First-principles data

- PbHfBa2O6 [P4/mmm, No. 123], -1.2% axial strain in the [001] direction: r2SCAN+SOC (remark: doubtful) hole mass (harmonic mean over directions) 0.567 m_e
- SnZrBa2O6 [P4/mmm, No. 123]: SevenNet-l3i5 (machine-learned potential) (remark: without LO-TO splitting) top optical phonon 672 cm⁻¹
- TiW3Al2C2 [P-3m1], P-3m1 order with 17% unlike pairs: AM05 density of states within about 0.4 eV of the Fermi level 0.457 states/eV per atom
- delta-TiH2 [Fm-3m]: DFT-PBEsol lowest optical phonon at the zone centre (negative if imaginary) 1163 cm⁻¹